Computed values

When NdW<sub>6</sub>Te<sub>8</sub> [R-3] is calculated with r²SCAN+rVV10 (remark: 4f moments left out), the total magnetic moment per atom is 0.00 μ_B/atom.

We ran optB86b-vdW on Pt<sub>4</sub>Ag [R-3m] and found that its volumetric mass density is 18.88 g cm⁻³, its decomposition energy (negative if stable) is 21 meV atom⁻¹ and its density of states at the Fermi energy is 1.44 per eV per atom.